## Os-Al compound OsAl (space group No. 221), freestanding 3.03 nm thick membrane with (111) surface orientation, made, 35 atomic layers thick, Al-terminated top and bottom, current in the [10-1] direction at 300 K, site-projected within atomic spheres
r2SCAN meta-GGA results
fraction of the ballistic conductance carried by layer 7 from the top (Al): 0.1 %
fraction of the ballistic conductance carried by layer 8 from the top (Os): 5.3 %
fraction of the ballistic conductance carried by layer 9 from the top (Al): 0.1 %
fraction of the ballistic conductance carried by layer 10 from the top (Os): 5.4 %
fraction of the ballistic conductance carried by layer 11 from the top (Al): 0.2 %
fraction of the ballistic conductance carried by layer 12 from the top (Os): 5.9 %

## reactant complex for gas-phase abstraction from TiI4 by GeH3 to give TiI3 and GeH3I, spin-1/2 state
r2SCAN-D4//ωB97X-D3(BJ) results
remark: not checked against measurements
enthalpy minus the summed enthalpies of the isolated reactants, all at 298 K: -2.2 kJ/mol